With DFT-r2SCAN, we obtain for ordered Cr-for-Mo substitution (1 per 16 Mo sites) in Mo (space group Im-3m) (uncharged Mo15Cr ordered cell, symmetry Pm-3m, pulled along [100] under uniaxial stress) (remark: run without spin, though a magnetic state lies lower at the highest stress) a true stress at 12.5% tensile strain of 30.4 GPa, a true stress at 13.8% tensile strain of 29.9 GPa and a true stress at 15% tensile strain of 28.7 GPa.